Computed values

compound & space group & functional & result \\
\hline
tantalum indium oxide (TaInO2) & R-3m & r²SCAN & theoretical density 9.285 g/cc; mean nearest-neighbor separation 2.220 Å; unit cell dimension a 3.007 Å; cell length c 22.45 Å; average Ta-site bond length (6 nearest neighbors) 2.115 Å \\
Li2AgPSe3S & Cm & r²SCAN & theoretical density 3.918 g/cc; mean nearest-neighbor separation 2.279 Å; unit cell dimension a 8.195 Å; unit cell dimension b 8.257 Å; cell length c 6.652 Å; lattice angle β of the conventional cell 127.4 degrees \\